With PBE+U, we obtain for CdCl2-type NiI2 (R-3m) (remark: in its own antiferromagnetic order) a magnetic moment of 0.00 μB/atom.